Computed values

compound & system & theory & remark & result \\
\hline
bare (111)-oriented rhodium surface & ordered monolayer of the carboxylic acid C12H24O2 (R-COOH → RCOO* + ½ H2, R = undecyl) & BEEF-vdW on rev-vdW-DF2 geometries & this kind of calculation missed its lab check & most stable coverage by energy per molecule (among 4.02, 4.6 and 5.36) 5.36 molecules/nm² \\
bare wurtzite ZnO(10-10) & ordered monolayer of the carboxylic acid C13H26O2 (R-COOH → RCOO* + H*, R = dodecyl, H* on a surface anion) & BEEF-vdW on rev-vdW-DF2 geometries & this kind of calculation missed its lab check & most stable coverage by energy per molecule (among 2.98, 3.98 and 4.47) 2.98 molecules/nm² \\
pristine (110) surface of rutile SnO2 & ordered monolayer of the amine C18H39N (R-NH2 → RNH2*, R = octadecyl) & BEEF-vdW on rev-vdW-DF2 geometries & this kind of calculation missed its lab check; sensitive to the slab's thickness; at one density or more, not every molecule is bonded to the surface & most stable coverage by energy per molecule (among 2.33, 3.11 and 4.66) 2.33 molecules/nm² \\